## orthorhombic La5ON4 [Immm]
r²SCAN results
reflectivity for light of wavelength 450 nm: 20 %
reflectivity for light of wavelength 550 nm: 19 %
reflectivity for light of wavelength 633 nm: 17 %
reflectivity for light of wavelength 650 nm: 16 %

## orthorhombic LaSbTe [Pnma]
HSE06 results
theoretical band-gap energy: 0.00 eV